First-principles data

## a-SiO<sub>2</sub> terminated by OH at an areal density of 4.1 nm⁻², band of the antisymmetric C-H stretch of CH3 bonded to N (the lower in wavenumber of 2 such; one mode per cell) at the reacting site after the step O-H* + SiMe3(NMe2) → O-SiMe2(NMe2)* + CH4, 1.5 nm² cell
GGA-PBEsol results
remark: not checked against measurements; one small patch, and a learned potential made the glass; the product may have lower forms; rough, from few k-points
per-cell infrared absorption intensity summed over x and y in the surface plane: 45 km/mol

## otherwise H-terminated Si(110), band of the antisymmetric Si-H stretch of SiH2 bonded to Cl and Ge (one mode per cell) at the reacting site after the step SiH2Cl2(g) → SiH2Cl* + Cl* (at two bonded surface atoms (bare Ge and bare Ge)), 1.3 nm² cell
GGA-PBEsol results
remark: not checked against measurements; the product may have lower forms
IR intensity per cell with the field normal to the surface: 0.3 km/mol